Calculated properties

Crystal & Space group & Case & Theory & Plasma frequency (r2SCAN, with any SOC correction) [eV] \\
\hline
rock-salt InTe & - & spin-orbit: if heavy & the bands' velocities (r2SCAN, with PBEsol's spin-orbit correction) & 6.57 \\
hexagonal Mg$_{2}$HfB$_{6}$ (magnesium hafnium boride) & P6/mmm, no. 191 & spin-orbit: if heavy & the bands' velocities (r2SCAN, with PBEsol's spin-orbit correction) & 5.14 \\
orthorhombic TaAlSi (tantalum aluminum silicide) & Fdd2, no. 43 & spin-orbit: if heavy & the bands' velocities (r2SCAN, with PBEsol's spin-orbit correction) & 4.39 \\
tetragonal La$_{2}$BiTe$_{3}$ (lanthanum bismuth telluride) & P$\bar{4}$m2, no. 115 & spin-orbit: if heavy & the bands' velocities (r2SCAN, with PBEsol's spin-orbit correction) & 4.08 \\